DFT results

The (10-10) face of HfZr2 in P6/mmm, #191 (4.3 Å thin film) was studied in HSE06 hybrid DFT, where its work function equals 3.32 eV.

Within MS0, Cl substituting for Te in Rb5NaO2Te in P4/mmm (1 in 4) (remark: doubtful: it includes the strain energy of another functional's geometry) is found to have a substitution energy of -0.62 eV.

A (10-10) thin film of Co3AuSn2 (thickness: approx. 11 Å, indexing: ordered cell) was studied in DFT (PBEsol), where its work function equals 4.60 eV.

Ag_{K} in KBaCoH6 in F-43m, #216 (1 of 8 replaced) was studied in DFT (PBEsol), where its lattice constant a equals 7.701 Å and its change in volume per atom equals -1.311 %.

Within DFT (PBEsol), CaAl2Se2Te2 in Cccm is found to have an electron effective mass of 0.38 electron masses.

Within PET-OMat-S+D3(BJ) (machine-learned potential), the (110) face of KAg3Te2 in C2/m, #12 (4.3 Å thin film) is found to have a surface energy of 0.47 J/m².

Within r2SCAN meta-GGA, Ti3Cu2In3 in P-62m, #189 is found to have a lattice constant a of 7.168 Å, a lattice constant c of 3.101 Å, a density of 7.403 g/cm³, a mean distance to the nearest neighbour of 2.704 Å and a mean distance from In to its 12 nearest neighbours of 2.968 Å.

A neutral In vacancy in a sheet of InSb2Se (36-atom cell, from the pure elements) was studied in BLYP (remark: doubtful: it includes the strain energy of another functional's geometry), where its formation energy equals 1.24 eV.

The (0001) face of Ir2CoAl4 in R-3m, #166 (6.6 Å thin film) was studied in optB86b-vdW (remark: doubtful: it includes the strain energy of another functional's geometry), where its surface energy equals 1.75 J/m².

Mo3Co3Al2 in R32, #155 was studied in r2SCAN meta-GGA, where its lattice constant a equals 6.957 Å, its lattice constant c equals 7.578 Å, its density equals 8.135 g/cm³, its mean distance to the nearest neighbour equals 2.427 Å and its shortest distance between two atoms equals 2.383 Å.

Within DFT (PBEsol), Pt_{Pd} (12-fold site) in ZrPd7As2 in Fmmm, #69 (1 of 21 replaced) is found to have a density of states within about 0.4 eV of the Fermi level of 0.420 states/eV per atom.

Within r²SCAN+rVV10, Sn2TiTe6 in P-31m is found to have a density of states within about 0.4 eV of the Fermi level of 0.727 states/eV per atom.

Within DD-r²SCANH, Ga3Al2NP4 in Cm, #8 is found to have a calculated widest gap near the Fermi level of 1.874 eV and a calculated gap between filled and empty levels of 1.874 eV.

Within PET-OMat-S (machine-learned potential), Ni_{Zn} (site 1 of 3) in Sr2Pt3Zn4In in C222, #21 (1 of 12 replaced) is found to have a substitution energy of 1.01 eV.

Cd2SnPbPAs3 in P1, #1 was studied in WC, where its formation energy equals 0.01 eV per atom.

BaPdSiGe2 in I4mm, #107 was studied in r2SCAN meta-GGA, where its volume equals 21.1 Å³ per atom.

The (311) surface of Ta in Im-3m (5.4 Å film) was studied in r2SCAN meta-GGA, where its mean distance to the nearest neighbour equals 2.676 Å, its distance between the film's outermost nuclei equals 4.467 Å and its shortest distance between two atoms equals 2.560 Å.

Cu3HgCo4S8 in R-3m, #166 was studied in BEEF-vdW, where its density of states within about 0.4 eV of the Fermi level equals 0.345 states/eV per atom.

Within HISS, a (100) thin film of NbMo2Al8 (thickness: approx. 14 Å, indexing: ordered cell) is found to have a calculated band gap of 0.00 eV.

A (001) thin film of Au3In (ca. 10 Å thick, outermost indium exchanged for antimony) was studied in LDA+SOC (remark: doubtful), where its work function equals 4.88 eV.

ordered Ta2W2.5Mo0.5 in P4/mmm, #123 was studied in PET-MAD-S 1.6 (machine-learned potential), where its shear modulus (Hill average) equals 70.23 GPa, its Young's modulus (Hill average) equals 187.8 GPa, its elastic constant C11 equals 279.5 GPa, its elastic constant C12 equals 150.9 GPa, its elastic constant C13 equals 147.8 GPa and its elastic constant C33 equals 273.9 GPa.

Hf4SnGe in P4/mcc was studied in DFT-LDA, where its density of states within about 0.4 eV of the Fermi level equals 0.517 states/eV per atom.

Within HSE06+D3(BJ), TaSn2SSe5 in P3m1, #156 is found to have a density of states within about 0.4 eV of the Fermi level of 0.196 states/eV per atom.

Co_{Pd} in LaPdCuSn2 in Cmme, #67 (1 of 6 replaced) was studied in r2SCAN meta-GGA, where its lattice constant a equals 6.378 Å, its lattice constant b equals 6.388 Å, its lattice constant c equals 10.74 Å, its mean distance from the doped site to its 5 nearest neighbours equals 2.524 Å and its change in volume per atom equals -1.219 %.